Computed values

At the DFT-LDA level, Sr2CdI6 in P-31m (at 3 GPa) shows a volume of 34.8 Å³ per atom.
According to HSE06 hybrid DFT, CdZn4Se4Te in #160 (biaxial ε∥ = -1.6%, (11-20) plane) has a volume of 24.9 Å³ per atom.